Computed values

rVV10 predicts that a two-dimensional structure of HfZr3Se8 in R-3m (number of layers: 3) has a cleavage energy of 0.38 J/m^2.

r²SCAN+D3(BJ) predicts that a sheet of Zr2TiSe6 in P-31m (2 layers) has a cleavage energy of 0.39 J/m^2.

r²SCAN+D3(BJ) gives a two-dimensional structure of AgBrCl in Cm (number of layers: 3) a cleavage energy of 0.29 J/m^2.

PET-OMat-S+D3(BJ) (machine-learned potential) predicts that a sheet of ScSb3Se4Te2 in Cm (2 layers) has a cleavage energy of 0.47 J/m^2.

rev-vdW-DF2 gives a sheet of TaS2H in R3m (1 layer) a cleavage energy of 0.35 J/m^2.

HSE06+D3 predicts that a sheet of Hf3TiS8 in R-3m (1 layer) has a cleavage energy of 0.23 J/m^2.

LDA gives a two-dimensional structure of LaTlI in P-3m1 (1-layer-thick film) a cleavage energy of 0.12 J/m^2.

rev-vdW-DF2 gives a two-dimensional structure of Sn4PtS10 in C2/m (number of layers: 2) a cleavage energy of 0.30 J/m^2.

r²SCAN+D3(BJ) gives a two-dimensional structure of NiSe in R-3m (number of layers: 4) a cleavage energy of 0.58 J/m^2.

HSE06+D3 gives a two-dimensional structure of InAt3 in C2/m (1-layer-thick film) a cleavage energy of 0.14 J/m^2.

rVV10 gives a two-dimensional structure of W4MoS7Se3 in Cm (1-layer-thick film) a cleavage energy of 0.44 J/m^2.

PBEsol+D3(BJ)-ATM predicts that a two-dimensional structure of Sb2S2Te in R3m (number of layers: 2) has a cleavage energy of 0.69 J/m^2.